amorphous Al2O3 surface at a coverage of 7.2 F atoms per nm², reacted BCl3 (split into BCl2 (on O) and Cl (on Al)), adsorption density 0.90 nm⁻² by r2SCAN on r2SCAN+rVV10 geometries (remark: one small patch, and a learned potential made the glass; the surface is metastable, as it has a lower form; other products may be lower) -> shift of the vacuum level by the adsorbate (relative to the adsorbate-free surface) 0.00 eV
α-cristobalite SiO2(101) with 4.9 single silanols per nm², adsorbed product of the step O-BCl2* + NH3 → O-BCl(NH2)* + HCl (earlier: BCl3 binds at O-H and loses Cl as HCl), coverage 0.61 per nm² by r2SCAN on r2SCAN+rVV10 geometries (remark: the product may have lower forms) -> shift of the vacuum level by the adsorbate (relative to the adsorbate-free surface) -0.27 eV
hydroxylated (-111) surface of monoclinic HfO2 with 2.3 terminal and 2.3 bridging OH groups per nm², reacted HBr (split into Br (on Hf) and H (on O)), adsorption density 0.76 nm⁻² by r2SCAN on r2SCAN+rVV10 geometries (remark: other products may be lower) -> shift of the vacuum level by the adsorbate (relative to the adsorbate-free surface) 0.23 eV
unpassivated silicon (100) in the p(2×2) tilted-dimer structure, intact adsorbed H2O2, adsorption density 0.85 nm⁻² by r2SCAN on r2SCAN+rVV10 geometries (remark: at best metastable, as a reacted form is lower) -> shift of the vacuum level by the adsorbate (relative to the adsorbate-free surface) -0.14 eV
(0001) surface of β-Si3N4 with NH2 and NH coverages of 6.0 and 6.0 nm⁻², intact adsorbed TaF5, adsorption density 0.67 nm⁻² by r2SCAN on r2SCAN+rVV10 geometries -> shift of the vacuum level by the adsorbate (relative to the adsorbate-free surface) 1.10 eV